Computed values

AlGaN2 (R3m), ε_biax = -0.8% in the (0001) plane; r2SCAN (remark: without LO-TO splitting); top zone-centre optical mode: 809 1/cm
Br3CaClInTl (Cm); DD-RSH-CAM; theoretical energy band gap: 4.71 eV
CuPd2Zn5 (I4/mmm); HSE06; volume: 14.0 Å3/atom
PdPt (C2/m); PET-MAD-S 1.6 (machine-learned potential); volume: 15.2 Å3/atom